{"formula": "Bi24MoSb7Te48", "sg": "Cm", "xc": "r2SCAN+rVV10", "remark": "the magnetic order is undecided", "net spin moment [μ_B/atom]": 0.04}
{"formula": "TcGaSi", "sg": "P4/nmm", "xc": "r²SCAN", "net spin moment [μ_B/atom]": 0.00}
{"formula": "Sc2Rh3In", "sg": "R-3m", "xc": "r²SCAN", "net spin moment [μ_B/atom]": 0.00}
{"formula": "Y6InSi2", "sg": "Immm", "xc": "r²SCAN", "net spin moment [μ_B/atom]": 0.04}
{"formula": "SmCuP2", "sg": "I4/mmm", "xc": "r²SCAN", "remark": "4f moments left out", "net spin moment [μ_B/atom]": 0.00}
{"formula": "In2V2O7", "sg": "Pnma", "xc": "r2SCAN+U", "net spin moment [μ_B/atom]": 0.18}
{"formula": "RbAlO2", "sg": "Fd-3m", "xc": "r2SCAN+rVV10", "net spin moment [μ_B/atom]": 0.00}
{"formula": "Zr15WO32", "sg": "I-42m", "xc": "PBE0", "remark": "the magnetic order is undecided", "net spin moment [μ_B/atom]": 0.04}
{"formula": "Hf2NbIn", "sg": "Cmcm", "xc": "r²SCAN", "net spin moment [μ_B/atom]": 0.00}
{"formula": "ordered CsSe0.5S0.5", "sg": "P31m", "xc": "r²SCAN", "net spin moment [μ_B/atom]": 0.00}
{"formula": "BaMg4Si3", "sg": "P4/mmm", "xc": "r2SCAN+rVV10", "net spin moment [μ_B/atom]": 0.00}
{"formula": "Bi7NbSb24S48", "sg": "Cm", "xc": "r2SCAN+rVV10", "remark": "the magnetic order is undecided", "net spin moment [μ_B/atom]": 0.01}